Computed values

Compound, Symmetry, Case, Functional, Result
TaWMo2N4, C2, "neutral Mo vacancy (site 1 of 2), 24-atom cell", HSEsol+SOC, electronic DOS in a window of about ±0.4 eV centered on the Fermi energy 0.249 states/eV per atom
La₂Nb₂O₅S₂, "I4/mmm, No. 139", -, PBEsol, incompressibility 139 GPa
HfTiNi2, P21/m, "(100) surface, 4.7 Å film", r2SCAN, mean nearest-neighbour (NN) spacing 2.530 angstrom; geometric slab thickness excluding atomic radii 2.579 angstrom; shortest nearest-neighbor distance 2.492 angstrom
CaNbPd₆, "P4/mmm, No. 123", "La incorporated on the Ca sublattice, 1/4 substitution", r2SCAN, cell length a 4.018 angstrom; lattice constant c 8.073 angstrom; mean dopant–neighbour distance over the 12 closest atoms 2.935 angstrom; ΔV_atom/V_atom 1.063 %
MgLaAu₂Zn₂, "P3̄m1, No. 164", "(101̄0) slab, 3.9 Å thick film", r2SCAN, electronic DOS in a window of about ±0.2 eV centered on the Fermi energy 0.531 states/eV per atom
V8Ir, I4/mmm, "(100) surface, 13.3 Å film", HSE06, electron work function 3.84 eV
PuPt₂, "Fd3̄m, No. 227", "Ti incorporated on the Pu sublattice, 1/8 substitution", PBEsol, ΔE_sub 1.40 eV
Ag2MnF6, C2/m, "O substituting for F (site 2 of 2), 8.33% O", PBEsol+DMFT, largest lasting magnetic moment of any d shell in the paramagnetic regime 2.973 μB; maximum instantaneous local moment of a d shell 3.091 μB